Task: estimate the rev-vdW-DF2 result for CH3NCH(ads) on TiN(100) with N/Ti termination.
Answer: nearest-neighbour C_ads–Ti_surf distance 2.24 Å, nearest-neighbour N_ads–Ti_surf distance 2.22 Å, maximum C-H bond length within the adsorbate 1.12 Å and maximum C-N bond length within the adsorbate 1.46 Å